Computed values

Formula & Space group & Case & Theory & Remark & Surface energy [J/m2] \\
\hline
Au2 Cu1 & C2/c, monoclinic & (001) slab, slab thickness = 11.4 Å & PET-MAD-S 1.6 (machine-learned potential) & - & 1.0 \\
Cu1 Ru2 Ti1 & P4/mmm, tetragonal & (110) slab, slab thickness = 4.3 Å & LDA & doubtful: it includes the strain energy of another functional's geometry & 2.2 \\
Cd3 Se2 Te1 & P3m1, trigonal & (11$\bar{2}$0) slab, slab thickness = 9.0 Å & bond-order (force field) & - & 0.7 \\
Hf2Zr2CN3 & R3m & (11-20) surface, 4.8 Å film & PBE & doubtful: it includes the strain energy of another functional's geometry & 3.1 \\
indium nitride & - & (10$\bar{1}$0) slab, slab thickness = 12.3 Å & PET-OMat-S (machine-learned potential) & - & 1.2 \\
ordered Hg$_{0.5}$Zn$_{0.5}$S$_{0.5}$Se$_{0.5}$ & P3m1, trigonal & (11$\bar{2}$0) slab, slab thickness = 8.1 Å & PBEsol & - & 0.3 \\
Sb2 Si1 Zn1 & R3m, rhombohedral & (11$\bar{2}$0) slab, slab thickness = 6.4 Å & PBE & - & 0.3 \\
Ge2 Ni1 Pd1 & Pmn2$_{1}$, orthorhombic & (100) slab, slab thickness = 7.1 Å & PBEsol & doubtful: it includes the strain energy of another functional's geometry & 1.4 \\
monoclinic silver carbonate & - & (001) slab, slab thickness = 14.8 Å & PBEsol & - & 0.4 \\
Mo1 N2 Nb1 & P$\bar{6}$m2, hexagonal & (11$\bar{2}$0) slab, slab thickness = 4.4 Å & PBEsol & - & 2.2 \\
delta2-molybdenum mononitride & - & (10$\bar{1}$0) slab, slab thickness = 10.0 Å & PET-MAD-S 1.6 (machine-learned potential) & - & 1.6 \\
ordered Hf$_{0.5}$Zr$_{0.5}$C & R$\bar{3}$m, rhombohedral & (10$\bar{1}$0) slab, slab thickness = 4.8 Å & PBE & - & 3.9 \\
xenotime yttrium phosphate & I4$_{1}$/amd, tetragonal & (110) slab, slab thickness = 7.3 Å & r2SCAN+rVV10 & - & 1.2 \\
Cu1 Sn4 & Ccce, orthorhombic & (110) slab, slab thickness = 5.7 Å & PET-OMat-S (machine-learned potential) & - & 0.3 \\
Cu1 Ni1 Sb2 & P$\bar{3}$m1, trigonal & (10$\bar{1}$0) slab, slab thickness = 3.5 Å & AM05 & - & 0.8 \\
η-MgZn$_{2}$ & P6$_{3}$/mmc, hexagonal & (10$\bar{1}$0) slab, slab thickness = 13.4 Å & SevenNet-0 (machine-learned potential) & - & 0.7 \\
RhCo & R-3m & (11-20) surface, 6.6 Å film & PBE & - & 2.2 \\
rocksalt hafnium nitride & Fm$\bar{3}$m, cubic & (001) slab, slab thickness = 9.0 Å & PET-OMat-S (machine-learned potential) & - & 1.1 \\
B2 MgSc & Pm$\bar{3}$m, cubic & (110) slab, slab thickness = 12.6 Å & RPBE & doubtful: it includes the strain energy of another functional's geometry & 1.0 \\
h-zirconium ruthenium phosphide & P$\bar{6}$2m, hexagonal & (10$\bar{1}$0) slab, slab thickness = 16.7 Å & PBE & doubtful: it includes the strain energy of another functional's geometry & 2.2 \\
Ag1 Ti1 & P4/nmm, tetragonal & (100) slab, slab thickness = 4.3 Å & PBE & doubtful: it includes the strain energy of another functional's geometry & 1.6 \\
Ca1 F4 Zn1 & Cmmm, orthorhombic & (010) slab, slab thickness = 3.5 Å & vdW-DF-cx & - & 0.8 \\
As1 Cd1 & Pbca, orthorhombic & (010) slab, slab thickness = 3.9 Å & PET-OMat-S (machine-learned potential) & - & 0.3 \\
MgZnSSe & P3m1 & (11-20) surface, 10.1 Å film & PET-OMat-S (machine-learned potential) & - & 0.4 \\
orthorhombic nickel germanide & - & (001) slab, slab thickness = 11.5 Å & PET-OMat-S (machine-learned potential) & - & 1.2 \\
C1 Ge3 & P3m1, trigonal & (11$\bar{2}$0) slab, slab thickness = 9.1 Å & optB88-vdW & doubtful: it includes the strain energy of another functional's geometry & 0.4 \\
ordered Sn$_{0.5}$Si$_{0.5}$O$_{2}$ & Cmmm, orthorhombic & (010) slab, slab thickness = 9.7 Å & PBE & doubtful: it includes the strain energy of another functional's geometry & 1.1 \\
zinc zirconate & R3c, rhombohedral & (11$\bar{2}$0) slab, slab thickness = 5.3 Å & LDA & doubtful: it includes the strain energy of another functional's geometry & 1.7 \\
Ba1 C1 Cl1 N1 S1 & P2$_{1}$/m, monoclinic & (010) slab, slab thickness = 7.0 Å & r2SCAN & - & 0.3 \\
aluminum antimonide & Cmcm, orthorhombic & (110) slab, slab thickness = 4.2 Å & LDA & doubtful: it includes the strain energy of another functional's geometry & 0.4 \\
WMo & Cmmm & (010) surface, 8.9 Å film & MACE-MPA-0 (machine-learned potential) & - & 3.0 \\
C1 N1 Ti1 Zr1 & P4/mmm, tetragonal & (110) slab, slab thickness = 11.2 Å & LDA & doubtful: it includes the strain energy of another functional's geometry & 1.6 \\